First-principles data

| compound | space group | system | functional | remark | result |
|---|---|---|---|---|---|
| 2×1-reconstructed Ge(100) slab with both atoms of every dimer singly H-terminated | - | reacted atomic O (turned into OH (with H from the slab, on Ge)), adsorption density 0.78 nm⁻² | r²SCAN on r²SCAN+rVV10 geometries | other products may be lower | shift of the vacuum level by the adsorbate (relative to the adsorbate-free surface) 0.02 eV |
| Al7GaN8 | Cm | point defect Ca_Al, ordered compound, not a random alloy, Wyckoff site 2a, 4 × N at d_avg = 1.90 Å | DD-RSH-CAM | a lower state may be missing; this method missed its lab check | transition level above valence band (+1/0) 1.03 eV; transition level below conduction band (+1/0) 4.96 eV; transition level above valence band (0/-1) 1.60 eV; transition level below conduction band (0/-1) 4.39 eV |
| gadolinium-doped GaN, hexagonal BN-like polymorph with planarity enforced, 33.3% cation-site doping | - | Ga32Gd16N48 SQS supercell, one configuration, coherent with wurtzite (0001) at 0% biaxial strain | HSE06 on r²SCAN+rVV10 geometries | not checked against measurements | energy relative to the wurtzite film 353.1 meV per formula unit |
| α-Al2O3 | - | point defect Co_Al, charge +1, spin 1/2, about C3 symmetry, nucleus: O with 4 Al at 1.84 to 1.98 Å, 3.52 Å from the atom with the most spin, mean of 3 alike | r²SCAN on HSE06 geometries | in a test radical the isotropic part was over 25% off the all-electron value | isotropic ¹⁷O hyperfine coupling a -0.96 MHz; axial ¹⁷O hyperfine coupling b (A∥ = a + 2b) -0.80 MHz |